DFT results

An O atom (bonded to 1 In, 1 Ga and 1 Zn; 3.39 Å from the defect) at an O vacancy (charge 0; the missing O was bonded to 2 In and 2 Zn; nearest metals In at 1.7 Å, Zn at 1.9 Å, In at 2.1 Å, Zn at 2.1 Å and Ga at 3.4 Å) in amorphous InGaZnO4 of low density (5.24 g/cm³) was studied in r²SCAN (remark: such values missed their lab check; a learned potential made the glass; the sign means little, as η is near 1), where its quadrupole coupling C_Q of ¹⁷O equals -3.19 MHz and its field-gradient asymmetry η equals 0.95.